Computed values

Calculations on Au2Pt7 [P-31m] (lattice parameters set to Ru2Pt7 values) with MACE-MPA-0 (machine-learned potential) yield an elastic constant C44 of 57.96 GPa, a Poisson's ratio (Hill average) of 0.395, a longitudinal speed of sound in a polycrystal of 4.271 km/s, a transverse speed of sound in a polycrystal of 1.777 km/s and an elastic Debye temperature of 241.7 K.

With Stillinger-Weber (force field), we obtain for Hg2Zn6S7Se [P3m1] an elastic constant C44 of 22.39 GPa, a Poisson's ratio (Hill average) of 0.354, a longitudinal speed of sound in a polycrystal of 4.744 km/s, a transverse speed of sound in a polycrystal of 2.255 km/s and an elastic Debye temperature of 271.9 K.